## InPd2Mg2 in P4/mbm, #127
r²SCAN results
elastic constant (C11): 133 GPa
elastic constant (C12): 79.5 GPa
elastic constant (C13): 77.5 GPa
elastic constant (C33): 83.6 GPa
elastic constant (C44): 46.7 GPa
elastic constant (C66): 25.2 GPa

## ZnNb2Ta in P4mm, #99
r²SCAN results
elastic constant (C11): 226 GPa
elastic constant (C12): 171 GPa
elastic constant (C13): 119 GPa
elastic constant (C33): 248 GPa
elastic constant (C44): 52.9 GPa
elastic constant (C66): 72.7 GPa